- α-Al2O3 in R-3c, N on O's site next to Si on Al's site, in its lowest form at each charge: HSE06 (remark: the supercell may bias an open shell's anisotropy; not checked against measurements) Fermi level above EV at which the stable charge state changes between +1 and 0, for a hydrostatic volume change of -1.5% 2.231 eV, Fermi level above EV at which the stable charge state changes between +1 and 0, for a hydrostatic volume change of +1.5% 2.260 eV, CTL (+1/0) referenced to the valence band edge, -2% in-plane biaxial strain on (001) 2.167 eV, CTL (+1/0) referenced to the valence band edge, +2% in-plane biaxial strain on (001) 2.128 eV, ε(+1/0) − E_VBM for the lowest-energy orientation under [100] uniaxial stress at -1% strain 2.231 eV, ε(+1/0) − E_VBM for the lowest-energy orientation under [100] uniaxial stress at +1% strain 2.230 eV
- α-GaN, cadmium-arsenic pair (Cd_Ga–As_N), lowest-energy configuration for each charge state: HSE06 (remark: its two charges lie on unlike sites or axes; not checked against measurements) Fermi level above EV at which the stable charge state changes between +1 and 0, for a hydrostatic volume change of -1.5% 0.458 eV, Fermi level above EV at which the stable charge state changes between +1 and 0, for a hydrostatic volume change of +1.5% 0.445 eV, CTL (+1/0) referenced to the valence band edge, +2% in-plane biaxial strain on (001) 0.793 eV, ε(+1/0) − E_VBM for the lowest-energy orientation under [100] uniaxial stress at -1% strain 0.288 eV, ε(+1/0) − E_VBM for the lowest-energy orientation under [100] uniaxial stress at +1% strain 0.446 eV
- β-Si3N4 in P63/m, C on N's site next to Ge on Si's site, in its lowest form at each charge: HSE06 (remark: the supercell may bias an open shell's anisotropy; not checked against measurements) Fermi level above EV at which the stable charge state changes between +1 and 0, for a hydrostatic volume change of -1.5% 1.297 eV, Fermi level above EV at which the stable charge state changes between +1 and 0, for a hydrostatic volume change of +1.5% 1.157 eV, CTL (+1/0) referenced to the valence band edge, -2% in-plane biaxial strain on (001) 1.162 eV, CTL (+1/0) referenced to the valence band edge, +2% in-plane biaxial strain on (001) 1.353 eV, ε(+1/0) − E_VBM for the lowest-energy orientation under [100] uniaxial stress at -1% strain 1.210 eV, ε(+1/0) − E_VBM for the lowest-energy orientation under [100] uniaxial stress at +1% strain 1.238 eV
- 4H-SiC in No. 186, vacancy-silicon pair (Vac_C–Si_C), lowest-energy configuration for each charge state: HSE06 (remark: its two charges lie on unlike sites or axes; not checked against measurements) Fermi level above EV at which the stable charge state changes between +1 and 0, for a hydrostatic volume change of -1.5% 1.348 eV, Fermi level above EV at which the stable charge state changes between +1 and 0, for a hydrostatic volume change of +1.5% 1.377 eV, CTL (+1/0) referenced to the valence band edge, -2% in-plane biaxial strain on (001) 1.459 eV, ε(+1/0) − E_VBM for the lowest-energy orientation under [100] uniaxial stress at -1% strain 1.289 eV, ε(+1/0) − E_VBM for the lowest-energy orientation under [100] uniaxial stress at +1% strain 1.301 eV
- 2H-AlN, sulfur-hafnium pair (S_N–Hf_Al), lowest-energy configuration for each charge state: HSE06 (remark: the pair may not be bound; not checked against measurements) Fermi level above EV at which the stable charge state changes between +2 and +1, for a hydrostatic volume change of -1.5% 3.803 eV, Fermi level above EV at which the stable charge state changes between +2 and +1, for a hydrostatic volume change of +1.5% 3.796 eV, CTL (+2/+1) referenced to the valence band edge, -2% in-plane biaxial strain on (001) 3.864 eV, CTL (+2/+1) referenced to the valence band edge, +2% in-plane biaxial strain on (001) 3.714 eV, ε(+2/+1) − E_VBM for the lowest-energy orientation under [100] uniaxial stress at -1% strain 3.803 eV, ε(+2/+1) − E_VBM for the lowest-energy orientation under [100] uniaxial stress at +1% strain 3.763 eV
- HfZrO4 in Pc, W on Hf's site next to a vacancy of O, an ordered alloy, in its lowest form at each charge: HSE06 (remark: the supercell may bias an open shell's anisotropy; not checked against measurements) Fermi level above EV at which the stable charge state changes between +4 and +3, for a hydrostatic volume change of -1.5% 2.938 eV, Fermi level above EV at which the stable charge state changes between +4 and +3, for a hydrostatic volume change of +1.5% 3.044 eV, CTL (+4/+3) referenced to the valence band edge, -2% in-plane biaxial strain on (001) 2.835 eV, CTL (+4/+3) referenced to the valence band edge at -1% strain, uniaxial loading along [100] 2.953 eV, CTL (+4/+3) referenced to the valence band edge at +1% strain, uniaxial loading along [100] 3.024 eV
- hexagonal La2O3 in No. 164, vacancy-hafnium pair (Vac_La–Hf_La), lowest-energy configuration for each charge state: HSE06 (remark: not checked against measurements) Fermi level above EV at which the stable charge state changes between 0 and -2, for a hydrostatic volume change of -1.5% 1.657 eV, Fermi level above EV at which the stable charge state changes between 0 and -2, for a hydrostatic volume change of +1.5% 1.655 eV, CTL (0/-2) referenced to the valence band edge, -2% in-plane biaxial strain on (001) 1.508 eV, CTL (0/-2) referenced to the valence band edge, +2% in-plane biaxial strain on (001) 1.664 eV, ε(0/-2) − E_VBM for the lowest-energy orientation under [100] uniaxial stress at -1% strain 1.608 eV, ε(0/-2) − E_VBM for the lowest-energy orientation under [100] uniaxial stress at +1% strain 1.642 eV
- zinc-blende GaAs in F-43m, Ir on Ga's site, in its lowest form at each charge: HSE06 (remark: the spin is unsure) Fermi level above EV at which the stable charge state changes between +1 and 0, for a hydrostatic volume change of -1.5% 0.497 eV, Fermi level above EV at which the stable charge state changes between +1 and 0, for a hydrostatic volume change of +1.5% 0.503 eV, defect level (+1/0) above Ev with -2% biaxial strain in the (001) plane, in the energetically preferred orientation 0.455 eV, defect level (+1/0) above Ev with +2% biaxial strain in the (001) plane, in the energetically preferred orientation 0.306 eV, ε(+1/0) − E_VBM for the lowest-energy orientation under [110] uniaxial stress at -1% strain 0.425 eV, ε(+1/0) − E_VBM for the lowest-energy orientation under [110] uniaxial stress at +1% strain 0.483 eV
- baddeleyite-type HfO2, copper-scandium pair (Cu_i–Sc_Hf), lowest-energy configuration for each charge state: HSE06 (remark: the supercell may bias an open shell's anisotropy; not checked against measurements) Fermi level above EV at which the stable charge state changes between +2 and +1, for a hydrostatic volume change of -1.5% 0.879 eV, Fermi level above EV at which the stable charge state changes between +2 and +1, for a hydrostatic volume change of +1.5% 0.902 eV, CTL (+2/+1) referenced to the valence band edge, -2% in-plane biaxial strain on (001) 0.915 eV, CTL (+2/+1) referenced to the valence band edge, +2% in-plane biaxial strain on (001) 0.914 eV, CTL (+2/+1) referenced to the valence band edge at -1% strain, uniaxial loading along [100] 0.886 eV, CTL (+2/+1) referenced to the valence band edge at +1% strain, uniaxial loading along [100] 0.882 eV
- zinc-blende ZnSe in F-43m, vacancy of Se next to a vacancy of Zn, in its lowest form at each charge: HSE06 (remark: not checked against measurements) Fermi level above EV at which the stable charge state changes between 0 and -2, for a hydrostatic volume change of -1.5% 2.049 eV, defect level (0/-2) above Ev with -2% biaxial strain in the (001) plane, in the energetically preferred orientation 1.976 eV, ε(0/-2) − E_VBM for the lowest-energy orientation under [110] uniaxial stress at -1% strain 2.085 eV, ε(0/-2) − E_VBM for the lowest-energy orientation under [110] uniaxial stress at +1% strain 2.174 eV
- zinc-blende GaP in F-43m, Si on Ga's site next to a vacancy of Ga, in its lowest form at each charge: HSE06 (remark: not checked against measurements) Fermi level above EV at which the stable charge state changes between -1 and -2, for a hydrostatic volume change of -1.5% 0.858 eV, Fermi level above EV at which the stable charge state changes between -1 and -2, for a hydrostatic volume change of +1.5% 0.889 eV, defect level (-1/-2) above Ev with +2% biaxial strain in the (001) plane, in the energetically preferred orientation 0.768 eV, ε(-1/-2) − E_VBM for the lowest-energy orientation under [110] uniaxial stress at -1% strain 0.841 eV, ε(-1/-2) − E_VBM for the lowest-energy orientation under [110] uniaxial stress at +1% strain 0.861 eV
- α-quartz SiO2, arsenic-aluminum pair (As_Si–Al_Si), lowest-energy configuration for each charge state: HSE06 (remark: the supercell may bias an open shell's anisotropy; its two charges lie on unlike sites or axes; not checked against measurements) Fermi level above EV at which the stable charge state changes between +1 and 0, for a hydrostatic volume change of -1.5% 0.434 eV, Fermi level above EV at which the stable charge state changes between +1 and 0, for a hydrostatic volume change of +1.5% 0.419 eV, CTL (+1/0) referenced to the valence band edge, -2% in-plane biaxial strain on (001) 0.460 eV, CTL (+1/0) referenced to the valence band edge, +2% in-plane biaxial strain on (001) 0.382 eV, ε(+1/0) − E_VBM for the lowest-energy orientation under [100] uniaxial stress at -1% strain 0.425 eV, ε(+1/0) − E_VBM for the lowest-energy orientation under [100] uniaxial stress at +1% strain 0.402 eV
- BN in F-43m, Mg on B's site next to Si on B's site, in its lowest form at each charge: HSE06 (remark: not checked against measurements) Fermi level above EV at which the stable charge state changes between +1 and 0, for a hydrostatic volume change of -1.5% 0.117 eV, Fermi level above EV at which the stable charge state changes between +1 and 0, for a hydrostatic volume change of +1.5% 0.110 eV, defect level (+1/0) above Ev with -2% biaxial strain in the (001) plane, in the energetically preferred orientation 0.038 eV, ε(+1/0) − E_VBM for the lowest-energy orientation under [110] uniaxial stress at -1% strain 0.086 eV, ε(+1/0) − E_VBM for the lowest-energy orientation under [110] uniaxial stress at +1% strain 0.058 eV
- diamond cubic Si, chromium-zinc pair (Cr_i–Zn_Si), lowest-energy configuration for each charge state: HSE06 Fermi level above EV at which the stable charge state changes between +1 and 0, for a hydrostatic volume change of -1.5% 0.415 eV, Fermi level above EV at which the stable charge state changes between +1 and 0, for a hydrostatic volume change of +1.5% 0.415 eV, defect level (+1/0) above Ev with -2% biaxial strain in the (001) plane, in the energetically preferred orientation 0.242 eV, defect level (+1/0) above Ev with +2% biaxial strain in the (001) plane, in the energetically preferred orientation 0.179 eV, ε(+1/0) − E_VBM for the lowest-energy orientation under [110] uniaxial stress at -1% strain 0.325 eV, ε(+1/0) − E_VBM for the lowest-energy orientation under [110] uniaxial stress at +1% strain 0.380 eV
- zincite (ZnO), substitutional selenium on the oxygen site (Se_O), lowest-energy configuration for each charge state: HSE06 (remark: a charge isn't stable at this strain; not checked against measurements) Fermi level above EV at which the stable charge state changes between +1 and 0, for a hydrostatic volume change of -1.5% 0.302 eV, Fermi level above EV at which the stable charge state changes between +1 and 0, for a hydrostatic volume change of +1.5% 0.340 eV, CTL (+1/0) referenced to the valence band edge, +2% in-plane biaxial strain on (001) 0.488 eV, ε(+1/0) − E_VBM for the lowest-energy orientation under [100] uniaxial stress at +1% strain 0.329 eV
- sinoite (Si2N2O), aluminum-aluminum pair (Al_Si–Al_Si), lowest-energy configuration for each charge state: HSE06 (remark: the supercell may bias an open shell's anisotropy; not checked against measurements) Fermi level above EV at which the stable charge state changes between 0 and -1, for a hydrostatic volume change of -1.5% 0.736 eV, Fermi level above EV at which the stable charge state changes between 0 and -1, for a hydrostatic volume change of +1.5% 0.691 eV, CTL (0/-1) referenced to the valence band edge, -2% in-plane biaxial strain on (001) 0.815 eV, CTL (0/-1) referenced to the valence band edge, +2% in-plane biaxial strain on (001) 0.667 eV, CTL (0/-1) referenced to the valence band edge at -1% strain, uniaxial loading along [100] 0.730 eV, CTL (0/-1) referenced to the valence band edge at +1% strain, uniaxial loading along [100] 0.692 eV